Calculated properties

Q: What does LDA give for monoclinic SnGe2SeTe2 (space group Cm, no. 8) (remark: doubtful: it includes the strain energy of another functional's geometry)?
A: The formation energy is -0.2 eV/atom.